Mg2SSe in R-3m, #166, (11-20) plane strained biaxially by +1.2% by GGA-PBEsol (remark: doubtful) → mean electron mass 0.31 m_e
LuNaSSe in I41md, #109 by GGA-PBE → mean electron mass 0.37 m_e
WAs2O7 in P21/c, #14, (010) plane strained biaxially by +1.6% by LDA → mean electron mass 1.05 m_e
TaNbN2 in Imm2, #44 by mBJ → mean electron mass 0.54 m_e